First-principles data

* Cs2FeTiS4 (Fddd): r2SCAN+rVV10 mean Bader charge (Cs) 0.83 e, mean Bader charge (Fe) 0.99 e, mean Bader charge (Ti) 1.74 e, mean Bader charge (S) -1.10 e
* rhombohedral VGa12Al6 (R-3): r2SCAN meta-GGA volume 18 Å³/atom
* orthorhombic La2Ir2CuSi3 (Amm2): r2SCAN meta-GGA nearest neighbours (Cu–Si) 2.39 Å, nearest neighbours (Ir–Si) 2.42 Å, nearest neighbours (La–Cu) 3.18 Å, nearest neighbours (La–Si) 3.18 Å
* tetragonal ordered W0.5Mo0.5 (P4/nmm): r2SCAN meta-GGA energy of formation 0.0 eV/atom
* orthorhombic CuFeBr4 (C2221): r2SCAN+U+rVV10 shifted to the HSE06 gap refractive index at long wavelengths 2.26, electronic permittivity 5.11, refractive index at 589 nm 2.98, birefringence at long wavelengths 0.094, birefringence at 589 nm 0.036, onset of direct absorption at 1 per μm 2.02 eV
* rhombohedral La2Mn2Co15 (R-3m): r2SCAN meta-GGA mean Bader basin volume (La) 19.3 Å³, mean Bader basin volume (Mn) 11.2 Å³, mean Bader basin volume (Co) 12.9 Å³
* cubic Cs2HgTe (Fm-3m): r2SCAN shifted to the HSE06 gap + spin-orbit coupling direct absorption at 589 nm 0.00 per μm, efficiency of an ideal solar cell 0.5 μm thick by direct absorption 14.7 %
* orthorhombic LaPd2Cu (Pnma): r2SCAN meta-GGA mean Bader basin volume (La) 20.6 Å³, mean Bader basin volume (Pd) 20.4 Å³, mean Bader basin volume (Cu) 13.4 Å³